DFT results

formula & functional & ΔE for adatom–surface atom exchange [eV] \\
\hline
adsorbed Pt monomer on compressively strained Cu(100) (3%, biaxial) & r²SCAN+rVV10 & -0.538 \\